| crystal | system | functional | remark | result |
|---|---|---|---|---|
| hydroxylated (-111) surface of monoclinic HfO2 with 2.3 terminal and 2.3 bridging OH groups per nm² | C atom (bonded to 4 F) of intact adsorbed CF4, surface coverage 0.76 nm⁻² | HSE06 ΔSCF on r2SCAN+rVV10 geometries | not checked against measurements; less sure, as electrons probably drifted into a level that the hole pulls down | core-level C 1s binding-energy shift (relative to C bonded to 4 F in gaseous CF4) -0.73 eV |
| clean NiSi(010) surface (indexed in Pnma with b as the shortest axis) | C atom (bonded to 3 H and C; one of 2 alike) of intact adsorbed acetylacetone (enol), surface coverage 0.89 nm⁻² | r2SCAN ΔSCF on r2SCAN+rVV10 geometries | not checked against measurements; the thin slab distorts; the surface is metastable, as it has a lower form | core-level C 1s binding-energy shift (relative to C bonded to 3 H and C in gaseous Hacac, 1.50 Å from its heavy neighbour, after adding the adsorbate-free surface's work function) -1.04 eV; initial-state part of the C 1s shift (relative to C bonded to 3 H and C in gaseous Hacac, 1.50 Å from its heavy neighbour, after adding the adsorbate-free surface's work function) 0.96 eV; final-state (screening) part of the C 1s shift (relative to C bonded to 3 H and C in gaseous Hacac, 1.50 Å from its heavy neighbour, after adding the adsorbate-free surface's work function) -2.00 eV |
| clean Ru(0001) | C atom (in C11H13Hf; bonded to 3 H and Hf, and to 3 Ru of the surface) of reacted HfCp2Me2 (split into C11H13Hf (on Ru) and CH3 (on Ru)), surface coverage 0.99 nm⁻² | RPBE ΔSCF on r2SCAN+rVV10 geometries | not checked against measurements; other products may be lower | core-level C 1s binding-energy shift (relative to C bonded to 3 H and Hf in gaseous HfCp2Me2, after adding the adsorbate-free surface's work function) 1.38 eV |
| hydroxylated α-Al2O3(0001) surface with 15.3 bridging OH groups per nm² | C atom (in C12H27HfO3; bonded to O and 3 C; one of 3 alike) of the adsorbed product of the step O-H* + Hf(OtBu)4 → O-Hf(OtBu)3* + tBuOH, surface coverage 0.73 nm⁻² | HSE06 ΔSCF on r2SCAN+rVV10 geometries | not checked against measurements; the product may have lower forms | core-level C 1s binding-energy shift (relative to C bonded to O and 3 C in gaseous Hf(OtBu)4) -1.29 eV |
| α-quartz SiO2(0001) with 9.7 geminal silanols per nm² | C atom (in C12H33HfN4; bonded to 3 H and N; 2.3 Å above the adsorbate-free surface's top heavy atom; one of 2 alike) of reacted Hf(NEtMe)4 (turned into C12H33HfN4 (with H from the slab, on O)), coverage 0.70 per nm² | PBEsol ΔSCF on r2SCAN+rVV10 geometries | not checked against measurements; other products may be lower | core-level C 1s binding-energy shift (relative to C bonded to 3 H and N in gaseous Hf(NEtMe)4) 0.01 eV |
| bare NiAl(110) surface | C atom (bonded to H and 2 C; one of 4 alike) of intact adsorbed benzotriazole, surface coverage 1.08 nm⁻² | PBEsol ΔSCF on r2SCAN+rVV10 geometries | not checked against measurements | core-level C 1s binding-energy shift (relative to C bonded to H and 2 C in gaseous benzotriazole, 1.38 and 1.40 Å from its heavy neighbours, after adding the adsorbate-free surface's work function) -1.27 eV |
| bare RuAl(110) surface | C atom (bonded to 3 H and C; C-C 1.53 Å; one of 2 alike) of intact adsorbed GaEt3, surface coverage 1.00 nm⁻² | PBEsol ΔSCF on r2SCAN+rVV10 geometries | not checked against measurements; partly dissociated, with a bond stretched by over 18%; at best metastable, as a reacted form is lower | core-level C 1s binding-energy shift (relative to C bonded to 3 H and C in gaseous GaEt3, after adding the adsorbate-free surface's work function) -0.99 eV |
| clean Mo(110) | C atom (bonded to 3 H and C) of intact adsorbed EtCOOH, surface coverage 0.89 nm⁻² | r2SCAN ΔSCF on r2SCAN+rVV10 geometries | not checked against measurements | core-level C 1s binding-energy shift (relative to C bonded to 3 H and C in gaseous EtCOOH, after adding the adsorbate-free surface's work function) -1.55 eV; initial-state part of the C 1s shift (relative to C bonded to 3 H and C in gaseous EtCOOH, after adding the adsorbate-free surface's work function) 0.74 eV; final-state (screening) part of the C 1s shift (relative to C bonded to 3 H and C in gaseous EtCOOH, after adding the adsorbate-free surface's work function) -2.29 eV |
| clean β-Si3N4(0001) slab | C atom (bonded to H and 2 C, and to N of the surface) of intact adsorbed RuCp2, surface coverage 0.67 nm⁻² | r2SCAN ΔSCF on r2SCAN+rVV10 geometries | not checked against measurements; the surface is metastable, as it has a lower form; partly dissociated, with a bond stretched by over 18% | core-level C 1s binding-energy shift (relative to C bonded to H, 2 C and Ru in gaseous RuCp2) 1.43 eV; initial-state part of the C 1s shift (relative to C bonded to H, 2 C and Ru in gaseous RuCp2) 2.37 eV; final-state (screening) part of the C 1s shift (relative to C bonded to H, 2 C and Ru in gaseous RuCp2) -0.94 eV |
| Ir(111)-(2×2) with 0.25 ML of O in fcc sites | C atom (in C2H5Zn; bonded to 3 H and C) of reacted ZnEt2 (split into C2H5Zn (on Ir) and C2H5 (on Ir)), surface coverage 0.98 nm⁻² | r2SCAN ΔSCF on r2SCAN+rVV10 geometries | not checked against measurements; other products may be lower | core-level C 1s binding-energy shift (relative to C bonded to 3 H and C in gaseous ZnEt2, after adding the adsorbate-free surface's work function) -1.06 eV; initial-state part of the C 1s shift (relative to C bonded to 3 H and C in gaseous ZnEt2, after adding the adsorbate-free surface's work function) 0.72 eV; final-state (screening) part of the C 1s shift (relative to C bonded to 3 H and C in gaseous ZnEt2, after adding the adsorbate-free surface's work function) -1.78 eV |
| H–Si(100)(2×1) with one Si–H bond per dimer atom | C atom (in C6H18N3Ti; bonded to 3 H and N; one of 6 alike) of the adsorbed product of the step Si-H* + Ti(NMe2)4 → Si-Ti(NMe2)3* + HNMe2, surface coverage 0.85 nm⁻² | PBEsol ΔSCF on r2SCAN+rVV10 geometries | not checked against measurements; the product may have lower forms | core-level C 1s binding-energy shift (relative to C bonded to 3 H and N in gaseous Ti(NMe2)4) 0.04 eV |
| bare TiN(100) | C atom (bonded to 2 H, C and S) of intact adsorbed EtSH, coverage 0.86 per nm² | PBEsol ΔSCF on r2SCAN+rVV10 geometries | not checked against measurements; the hole is probably overscreened in this small cell | core-level C 1s binding-energy shift (relative to C bonded to 2 H, C and S in gaseous EtSH, after adding the adsorbate-free surface's work function) -2.24 eV |